{"compound": "LiO₈", "space_group": "Cm, no. 8", "system": "under 1.5 GPa", "method": "r²SCAN", "average DOS within approximately ±0.2 eV of the Fermi level [states/eV per atom]": 0.268}
{"compound": "Ti₂MoVN₄", "space_group": "P3m1, no. 156", "method": "LAK", "average DOS within approximately ±0.2 eV of the Fermi level [states/eV per atom]": 0.434, "spin polarisation of the electronic states near the Fermi level [%]": -10.51, "highest spin magnetic moment among all atomic sites [μ_B]": 0.952}
{"compound": "TaCu2In", "space_group": "Fm-3m", "method": "GGA-PBEsol", "average DOS within approximately ±0.2 eV of the Fermi level [states/eV per atom]": 0.486, "Fermi velocity averaged over the Fermi surface [10⁵ m/s]": 3.608, "Voigt–Reuss–Hill shear modulus [GPa]": 49.60, "aggregate Young's modulus Y (VRH) [GPa]": 135.0, "elastic stiffness constant C11 [GPa]": 197.2, "elastic stiffness constant C12 [GPa]": 144.2}
{"compound": "TaNb₃CN", "space_group": "Cm, no. 8", "system": "lattice fixed to that of TaMo₃CN", "method": "OFR2", "average DOS within approximately ±0.2 eV of the Fermi level [states/eV per atom]": 0.634}
{"compound": "Ti2BTe", "space_group": "R-3m", "system": "on the lattice of Hf2BTe", "method": "r²SCAN", "average DOS within approximately ±0.2 eV of the Fermi level [states/eV per atom]": 0.705, "Fermi velocity averaged over the Fermi surface [10⁵ m/s]": 3.014, "direction-averaged Drude plasma frequency [eV]": 3.283, "ω_p (basal plane) [eV]": 3.876, "free-carrier plasma energy in the c direction [eV]": 1.512, "orientationally averaged ρλ figure of merit [10⁻¹⁶ Ω m²]": 15.24}
{"compound": "LaAuGa6", "space_group": "P4/mmm", "system": "at 15 GPa", "method": "r²SCAN", "average DOS within approximately ±0.2 eV of the Fermi level [states/eV per atom]": 0.235}
{"compound": "Pd₂Cu₂InSn", "space_group": "I4mm, no. 107", "method": "vdW-DF-cx", "average DOS within approximately ±0.2 eV of the Fermi level [states/eV per atom]": 0.404}
{"compound": "Pb₂IrRhN₂", "space_group": "Pmmm, no. 47", "method": "LDA", "average DOS within approximately ±0.2 eV of the Fermi level [states/eV per atom]": 0.350}
{"compound": "AlLa", "space_group": "Pm3̄m, no. 221", "method": "BEEF-vdW", "average DOS within approximately ±0.2 eV of the Fermi level [states/eV per atom]": 0.386, "Fermi velocity averaged over the Fermi surface [10⁵ m/s]": 4.608, "direction-averaged Drude plasma frequency [eV]": 3.056, "orientationally averaged ρλ figure of merit [10⁻¹⁶ Ω m²]": 32.72}
{"compound": "Cu2Sb-type MnAlGe", "space_group": "P4/nmm, no. 129", "system": "under biaxial strain of +1% in the (110) plane", "method": "GGA-PBEsol", "average DOS within approximately ±0.2 eV of the Fermi level [states/eV per atom]": 0.580, "spin polarisation of the electronic states near the Fermi level [%]": -38.31, "highest spin magnetic moment among all atomic sites [μ_B]": 1.857, "strain energy [meV/atom]": 2.659, "average in-plane normal stress (+ tensile, − compressive) [GPa]": 2.888, "measured": "unstrained MnAlGe (Cu2Sb type, P4/nmm): ordered moment 1.7 μB (for Mn, M(I) site)"}
{"compound": "CsCl-type CoSi", "space_group": "Pm3̄m, no. 221", "method": "OFR2", "average DOS within approximately ±0.2 eV of the Fermi level [states/eV per atom]": 0.782, "Fermi velocity averaged over the Fermi surface [10⁵ m/s]": 2.422, "spin polarisation of the electronic states near the Fermi level [%]": -66.96, "highest spin magnetic moment among all atomic sites [μ_B]": 0.705}
{"compound": "Nb₃Zn", "space_group": "Pm3̄m, no. 221", "system": "lattice fixed to that of Zr₃Zn", "method": "SCAN", "average DOS within approximately ±0.2 eV of the Fermi level [states/eV per atom]": 1.526, "Fermi velocity averaged over the Fermi surface [10⁵ m/s]": 2.711}
{"compound": "TaWV₂P₄", "space_group": "Fmm2, no. 42", "method": "GGA-PBEsol", "average DOS within approximately ±0.2 eV of the Fermi level [states/eV per atom]": 0.406, "Voigt–Reuss–Hill shear modulus [GPa]": 138.6, "aggregate Young's modulus Y (VRH) [GPa]": 340.9, "Poisson's ratio (Voigt–Reuss–Hill average)": 0.230, "polycrystalline longitudinal sound velocity [km/s]": 6.692, "polycrystalline shear wave velocity [km/s]": 3.965}
{"compound": "LaSc₃N₄", "space_group": "P4/mmm, no. 123", "system": "lattice fixed to that of YSc₃N₄", "method": "r2SCAN-L", "average DOS within approximately ±0.2 eV of the Fermi level [states/eV per atom]": 0.142}
{"compound": "Ba₂Fe₂Rh₂As₃P", "space_group": "C2, no. 5", "method": "HSE", "average DOS within approximately ±0.2 eV of the Fermi level [states/eV per atom]": 0.319}
{"compound": "TiMoS3Te", "space_group": "P3m1", "system": "at 4 GPa", "method": "r2SCAN+D3(BJ)", "average DOS within approximately ±0.2 eV of the Fermi level [states/eV per atom]": 0.380, "spin polarisation of the electronic states near the Fermi level [%]": 56.76, "highest spin magnetic moment among all atomic sites [μ_B]": 0.492}
{"compound": "AlB₃P₂Sb₂", "space_group": "Cmm2, no. 35", "system": "under 6 GPa", "method": "GGA-PBEsol", "average DOS within approximately ±0.2 eV of the Fermi level [states/eV per atom]": 0.074}
{"compound": "Hf₂CrN₃", "space_group": "Immm, no. 71", "system": "under biaxial strain of -1.5% in the (001) plane", "method": "HSE", "average DOS within approximately ±0.2 eV of the Fermi level [states/eV per atom]": 0.169, "spin polarisation of the electronic states near the Fermi level [%]": -11.55, "highest spin magnetic moment among all atomic sites [μ_B]": 2.904, "strain energy [meV/atom]": 8.435, "average in-plane normal stress (+ tensile, − compressive) [GPa]": -8.476}
{"compound": "Rh", "space_group": "P6₃/mmc, no. 194", "system": "under biaxial strain of -1% in the (0001) plane", "method": "vdW-DF2", "average DOS within approximately ±0.2 eV of the Fermi level [states/eV per atom]": 1.819, "Fermi velocity averaged over the Fermi surface [10⁵ m/s]": 3.581, "strain energy [meV/atom]": 4.061, "average in-plane normal stress (+ tensile, − compressive) [GPa]": -4.176}
{"compound": "ZrTiAu", "space_group": "Imma, no. 74", "method": "HISS", "average DOS within approximately ±0.2 eV of the Fermi level [states/eV per atom]": 0.919}
{"compound": "Nb₂Ag", "space_group": "Fmmm, no. 69", "method": "optB88-vdW", "average DOS within approximately ±0.2 eV of the Fermi level [states/eV per atom]": 0.668, "Fermi velocity averaged over the Fermi surface [10⁵ m/s]": 4.722}
{"compound": "VW₂", "space_group": "I4/mmm, no. 139", "method": "TM", "average DOS within approximately ±0.2 eV of the Fermi level [states/eV per atom]": 0.462, "Fermi velocity averaged over the Fermi surface [10⁵ m/s]": 6.564}
{"compound": "omega-Nb", "space_group": "P6/mmm", "method": "r²SCAN", "average DOS within approximately ±0.2 eV of the Fermi level [states/eV per atom]": 0.943, "Fermi velocity averaged over the Fermi surface [10⁵ m/s]": 4.706}
{"compound": "TaAl₂", "space_group": "P6/mmm, no. 191", "system": "lattice fixed to that of ZrAl₂", "method": "r²SCAN", "average DOS within approximately ±0.2 eV of the Fermi level [states/eV per atom]": 0.993, "Fermi velocity averaged over the Fermi surface [10⁵ m/s]": 3.667}